{"formula": "Ru(0001) fully covered with fcc-site H", "case": "surface Ru atom (bonded to 4 H and 9 Ru; 0.1 Å above the adsorbate-free surface's top heavy atom) beside adsorbed atomic H, coverage 0.99 × 10¹⁴ cm⁻²", "xc": "PBEsol ΔSCF on r2SCAN+rVV10 geometries", "Ru 3d5/2 core-electron binding energy (CEBE) from EF on a scale anchored to one measured line [eV]": 279.93, "Ru 3d5/2 relative binding energy (substrate line set to zero) [eV]": -0.07}
{"formula": "bare RuAl(110)", "case": "surface Ru atom (bonded to 6 Al and 4 Ru, and to N of the adsorbate; 0.2 Å above the adsorbate-free surface's top heavy atom) beside intact adsorbed SiMe3(NMe2), coverage 1.00 per nm²", "xc": "PBEsol ΔSCF on r2SCAN+rVV10 geometries", "remark": "its lab check passed, but had no case like this; its calibration, in a metal, may not carry over", "Ru 3d5/2 core-electron binding energy (CEBE) from EF on a scale anchored to one measured line [eV]": 278.84}